Computed values

DFT (r2SCAN) run on Sr2CuNiO3Se in P4/nmm finished: ρ = 5.769 g/cm3, average distance from each atom to its closest neighbor = 2.199 angstrom, cell parameter a = 3.844 angstrom, length of lattice vector c = 16.54 angstrom, mean distance between the nickel site and the 5 closest atoms = 1.947 angstrom
DFT (r2SCAN) run on Cs2Sn2STe2 in C2/m finished: ρ = 4.493 g/cm3, average distance from each atom to its closest neighbor = 2.978 angstrom, cell parameter a = 14.14 angstrom, lattice parameter b = 6.107 angstrom, length of lattice vector c = 8.247 angstrom, conventional unit cell angle β = 124.9 degrees